Computed values

Compound & Space group & Theory & ΔH$_f$ [eV atom⁻¹] \\
\hline
Fe$_3$TiO$_6$ & P1 & r2SCAN+U & -2.13 \\
Hg$_5$GaP$_2$O & P2$_1$/c & r2SCAN+rVV10 & -0.37 \\
RhGa3P2 & Cm & r2SCAN+rVV10 & -0.54 \\
MgNb$_2$O$_4$ & Pnnm & DFT (r2SCAN) & -2.75 \\